Computed values

With DFT (LDA), we obtain for white tin (Sn) a density of states within about 0.2 eV of the Fermi level of 0.476 states/eV per atom and a mean Fermi velocity of 12.73 10⁵ m/s.

With DFT (LDA), we obtain for a thin (11-20)-oriented layer of MgCa (t_film ≈ 7 Å, surface ∥ parent {110}_cubic, outermost Ca → Li) a density of states within about 0.2 eV of the Fermi level of 0.878 states/eV per atom.

With DFT (PBE), we obtain for Ta2NbC3 [I4/mmm] a density of states within about 0.2 eV of the Fermi level of 0.287 states/eV per atom.

Calculations on the NiVP (110) surface [F-43m, No. 216] (9.5 Å thick) with DFT (PBE) yield a density of states within about 0.2 eV of the Fermi level of 1.108 states/eV per atom, a spin polarisation near the Fermi level of 63.59 % and a largest spin moment on one atom of 2.011 μB.

With DFT (PBE), we obtain for Hf2ZrCN2 [P-3m1] a density of states within about 0.2 eV of the Fermi level of 0.264 states/eV per atom.

With DFT (PBEsol), we obtain for the VNb2CN2 (001) surface [I4/mmm, No. 139] (13.4 Å thick) a density of states within about 0.2 eV of the Fermi level of 0.557 states/eV per atom.

Calculations on the AgAu (11-20) surface [R-3m, No. 166] (5.8 Å thick) with WC yield a density of states within about 0.2 eV of the Fermi level of 0.295 states/eV per atom.

With WC, we obtain for a (110) film of FePt (about 8 Å thick) a density of states within about 0.2 eV of the Fermi level of 1.112 states/eV per atom, a spin polarisation near the Fermi level of -49.76 % and a largest spin moment on one atom of 3.088 μB.